{"compound": "K2Ce(BO3)2", "space_group": "R-3m", "method": "r2SCAN meta-GGA", "magnetic moment [μB/atom]": 0.0}
{"compound": "La-Al compound La₇Al", "space_group": "No. 123", "method": "r2SCAN meta-GGA", "magnetic moment [μB/atom]": 0.0}
{"compound": "BaSb₂Te", "space_group": "No. 123", "method": "GGA-PBEsol", "magnetic moment [μB/atom]": 0.0}
{"compound": "indium tin chloride (InSnCl₃)", "space_group": "No. 148", "method": "r2SCAN+rVV10", "magnetic moment [μB/atom]": 0.0}
{"compound": "lanthanum platinum beryllium silicide (LaPt₂BeSi)", "space_group": "No. 107", "method": "r2SCAN meta-GGA", "magnetic moment [μB/atom]": 0.0}
{"compound": "titanium vanadium molybdenum boride (TiVMoB₂)", "space_group": "No. 26", "method": "r2SCAN meta-GGA", "magnetic moment [μB/atom]": 0.0}
{"compound": "α-Ga₂O₃", "method": "r2SCAN meta-GGA", "magnetic moment [μB/atom]": 0.0}
{"compound": "lanthanum gold antimonide (LaAuSb₂)", "space_group": "No. 129", "method": "r2SCAN+rVV10", "magnetic moment [μB/atom]": 0.0}
{"compound": "titanium beryllium germanide (Ti₂Be₂Ge)", "space_group": "No. 65", "method": "r2SCAN meta-GGA", "magnetic moment [μB/atom]": 0.0}
{"compound": "platinum lead germanide (Pt₅PbGe)", "space_group": "No. 107", "method": "r2SCAN meta-GGA", "magnetic moment [μB/atom]": 0.0}
{"compound": "CaNH", "space_group": "No. 160", "method": "optB86b-vdW", "magnetic moment [μB/atom]": 0.0}
{"compound": "cubic ScF₃", "method": "GGA-PBEsol", "magnetic moment [μB/atom]": 0.0}